Computed values

WC gives orthorhombic O2SrZn in Cmcm a formation energy of -2.3 eV per atom. MS0 gives a sheet of PoBiBr in P3m1 (1 layer) (remark: doubtful: it includes the strain energy of another functional's geometry) a formation energy of -0.4 eV per atom. r2SCAN+SOC predicts that In2Ga2S5Se in C2 (remark: doubtful: it includes the strain energy of another functional's geometry) has a formation energy of -0.7 eV per atom. r2SCAN meta-GGA gives monoclinic Ag2In2SSe3 in C2 a formation energy of -0.5 eV per atom. PET-MAD-S 1.6 (machine-learned potential) predicts that monoclinic CuInSTe in Cc has a formation energy of -0.5 eV per atom. SevenNet-0 (machine-learned potential) gives CaY2O2 in I4/mmm (remark: doubtful: it relaxed to a cell whose proportions differ from the given one's by over 8%) a formation energy of -2.3 eV per atom. r2SCAN meta-GGA gives Ca3Pt4Si2 in C2/m a formation energy of -1.0 eV per atom. r2SCAN meta-GGA gives tetragonal Au3Pt in I4/mmm a formation energy of 0.0 eV per atom. BLYP gives Ti2MoAu in P4/mmm (remark: doubtful: it includes the strain energy of another functional's geometry) a formation energy of -0.4 eV per atom. HSE06 hybrid DFT gives orthorhombic Mo2Nb3W in Imma (remark: doubtful: it includes the strain energy of another functional's geometry) a formation energy of -0.1 eV per atom. MACE-MPA-0 (machine-learned potential) predicts that tetragonal CuIrO4 in I41md has a formation energy of -0.7 eV per atom. OFR2 predicts that hexagonal AgAs2AuBa2 in P-6m2 (remark: doubtful: it includes the strain energy of another functional's geometry) has a formation energy of -0.9 eV per atom.